Computed values

| crystal | symmetry | case | theory | remark | result |
|---|---|---|---|---|---|
| TaPtS₄ | P2/m, #10 | - | RPBE | doubtful: it includes the strain energy of another functional's geometry | formation energy per atom -0.45 eV/atom |
| Au₂In | P6₃/mmc, #194 | - | DFT-PBEsol | doubtful: it includes the strain energy of another functional's geometry | formation energy per atom -0.09 eV/atom |
| K2NiF4-type barium orthoplumbate | - | shear strain of +1.8% between the [001] and [110] directions | DFT-PBE | - | static relative permittivity 40.4 |
| AlB₃N₄ | Imm2, #44 | - | PBE+D3(BJ) | - | calculated E_g^dir 2.785 eV |